DFT results

Compound & Symmetry & Method & Remark & Formation energy [eV per atom] \\
\hline
scandium niobium iron silicide ScNbFeSi2 & C2/m & DFT-PBEsol & - & -0.75 \\
PdSeS & P213 & TPSS & doubtful: it includes the strain energy of another functional's geometry & -0.15 \\
HfTi3Si4 & Pmc21 & optB88-vdW & doubtful: it includes the strain energy of another functional's geometry & -0.69 \\
ordered BiSe0.75S1.25 & Cm & PET-OMAD-S+D3(BJ) (machine-learned potential) & - & -0.41 \\